Computed values

(11-20) Al3 As4 In1 surface in P3m1, d_slab = 10.2 Å by HSE06 hybrid DFT -> mean nearest-neighbor separation 2.457 Å, vertical distance between the film's topmost and bottommost nuclei 9.030 Å, shortest interatomic distance 2.393 Å
TlHfSe2Cl in P21/m, (100) surface, 8.2 Å film by HSE12 -> E_vac − E_VBM 6.23 eV